DFT results

1. GdRe4Si2 (gadolinium rhenium silicide) [P4_2/mnm]: r2SCAN formation energy per atom -0.49 eV per atom
2. CsFe2Se3 (cesium iron selenide) [Cmcm]: r2SCAN calculated density 4.59 g/cm^3, energy above the convex hull of competing phases -41 meV atom⁻¹, cohesive energy (E_coh) 3.77 eV per atom
3. CaNiF5 (calcium nickel fluoride) [C2/m]: r2SCAN+U calculated density 3.50 g/cm^3, energy above the convex hull of competing phases 26 meV atom⁻¹
4. Ca3La2O6 (calcium lanthanum oxide) [C2/m]: r2SCAN cell volume per atom 16.7 Å^3/atom